DFT results

SevenNet-0 (machine-learned potential) run on B3 zinc monoxide finished: ΔHf = -1.46 eV/atom; vs expt.: ZnO (zincite, P63mc): formation enthalpy -348.28 kJ/mol (298 K)
r2SCAN run on Mg4CdSeTe4 (R-3m) finished: electronic density of states near the Fermi level (within about 0.4 eV) = 0.049 states/eV per atom